the gas-phase insertion TiF4 + SiH2 → Ti(SiH2F)F3 by PW6B95-D3(BJ)//ωB97X-D3(BJ) (remark: the same calculation in ωB97M-V missed its lab check on transition metals' reaction enthalpies) → enthalpy change from reactants to products at 298 K -156.3 kJ/mol